First-principles data

## α-AlF3(01-12) decorated with a single added AlF3 unit, reaction Al* + 3 F* + 2 Hhfac(g) → AlF(hfac)2(g) + 2 HF(g) at the added Al atom (originally bonded to 5 F), A = 1.92 nm² per surface cell
rev-vdW-DF2//r²SCAN+rVV10 results
remark: r2SCAN+rVV10 missed its lab check on which materials etch
overall reaction energy, normalized per atom removed: 2.02 eV